DFT results

formula, space group, case, theory, computed minimum direct energy gap [eV]
BiSrCsBr₆, No. 163, lattice parameters set to CsCaBiBr₆ values, TM, 3.936
HgCdCu₄I₈, No. 38, -, DFT-HSE06, 2.057